First-principles data

When Ag on Ti's site in rutile TiO2 (P42/mnm) (charge 0, spin 1/2, about D2h symmetry, nucleus: Ti with 6 O at 1.92 to 2.02 Å, 2.97 Å from the atom with the most spin, mean of 2 alike) is calculated with PBEsol on HSE06 geometries (remark: not checked against measurements; this charge is never the stable one), the ⁴⁷Ti quadrupolar coupling constant is -21.9 MHz.